Simulation summary

| Compound | Symmetry | System | Theory | Remark | Result |
|---|---|---|---|---|---|
| AlN(0001) surface with 3/4 of the topmost Al atoms terminated by NH2 and the remaining 1/4 by NH3 | - | Cl atom (bonded to Al; accepting an H bond from N; one of 3 alike) of intact adsorbed AlCl3, θ = 1.00 nm⁻² | r²SCAN ΔSCF on r²SCAN+rVV10 geometries | its lab check passed, but had no case like this; the slab has an unscreened polarization field; the slab's own field lowers the top's lines by roughly 0.55 eV against the substrate's | Cl 2p3/2 binding energy (referenced to the vacuum level of the adsorbate-free surface, calibrated to one measured line) 201.35 eV |
| surface step TiNBr3* + H* → TiNBr2* + HBr* on the N/Ti-terminated (100) face of TiN | - | - | rev-vdW-DF2 | this method missed its lab check; freeing the products takes more than this barrier; only an estimate, as no saddle converged; a reactant or product has no intact minimum | activation barrier with respect to the separately adsorbed reactants 1.33 eV |
| the reaction Ru(C6H6)* + O* → Ru(cyclo[CCHCHCHCHCH])* + OH* on Ru(10-15) | - | - | harmonic transition-state theory on optB88-vdW//rev-vdW-DF2 | the same calculation in rev-vdW-DF2 missed its lab check on barriers | log10 of the forward rate constant in s⁻¹ at 200 °C, per site at unit coverages -5.6; log10 of the forward rate constant in s⁻¹ at 300 °C, per site at unit coverages -2.4; log10 of the forward rate constant in s⁻¹ at 400 °C, per site at unit coverages -0.1; log10(k_rev/s⁻¹) at 300 °C, per site at unit coverages 1.3 |
| ScF3(100) at its fivefold site | - | reaction Sc* + 3 F* + Si(CH3)3(OCH3)(g) → Sc vacancy + ScF2(OCH3)(g) + SiF(CH3)3(g) at a top Sc atom (originally bonded to 5 F), 1.62 nm² cell | HSE06-D3(BJ)//r²SCAN+rVV10 | r2SCAN+rVV10 missed its lab check on which materials etch; the vacancy's form may be peculiar to r2SCAN+rVV10 | overall reaction energy, normalized per atom removed 5.78 eV |
| one Ir atom on free-standing monolayer h-BN with a six-atom hole (one ring) | - | - | r²SCAN+rVV10 | this method missed its lab check | E_ads at the most favorable site, referenced to the isolated atom, positive for binding 7.13 eV; most favorable site energy measured from bulk iridium 0.45 eV; most favorable site energy, adatom on the perfect sheet as reference -6.06 eV |
| HF on the fully Si–F terminated Si(111) surface | - | associative (non-dissociative) adsorption at 0.87 nm⁻² | r²SCAN+rVV10 | not checked against measurements; an idealized termination | Ead (negative values indicate attraction to the surface) -0.17 eV |
| β-Si3N4 | P63/m, No. 176 | arsenic-on-silicon substitution (AsSi), charge state -1, As relaxed off-center, resembling an interstitial–vacancy pair | r²SCAN + T-matrix | not checked against measurements; the defect's scattering is probably a little low; a weak resonance can come from the cell's size; this method makes the pure crystal's conductivity far too high | ν_res for phonon scattering 4.4 THz |
| wurtzite-type Al0.75Sc0.25N with gallium substituted on 8.33% of the cation sites | - | (0001) layer under equibiaxial strain of -3%, one Al32Sc12Ga4N48 special quasi-random cell, domain-wall-free polarity inversion through the h-BN-like layered structure | r²SCAN | - | half of the polarisation reversal 2P_s along the c-axis 134.8 μC cm⁻² |
| gas-phase dissociative ionization e⁻ + SiMe(CF3) → Si(CF3) + CH3⁺ + 2 e⁻ | - | - | ωB97M-V//ωB97X-D3(BJ) | not checked against measurements | 0 K thermochemical threshold energy 13.09 eV |
| Rh | Fm-3m, No. 225 | Te_Rh at the (111) CTB | r²SCAN | not checked against measurements | segregation energy at the site closest to the fault plane (negative = bound) -0.038 eV; minimum segregation energy among sites near the fault, negative if attractive -0.050 eV |
| Cu2O(100) with 5.6 bridging OH per nm² (a model of copper's native oxide) | - | ethanol adsorbed, 1.43 nm² cell, gas at 10 Pa | transition-state theory on r²SCAN+rVV10 | not checked against measurements | log₁₀ of the equilibrium fractional surface coverage of the undissociated molecule at 250 °C, reactions excluded -5.6 |
| acetone adsorbed on Ir(111), with a quarter layer of O in fcc hollows (2×2) | - | associative (non-dissociative) adsorption at 0.98 nm⁻² | vdW-DF2 | - | shortest interfacial O-Ir bond, adsorbate O to substrate Ir 2.27 angstrom |